DFT results

α-Bi2Mo3O12 by rev-vdW-DF2 => unit-cell edge length a 7.739 angstrom, unit-cell edge length b 11.457 angstrom, c-axis lattice parameter 11.887 angstrom, crystallographic angle β 114.70 deg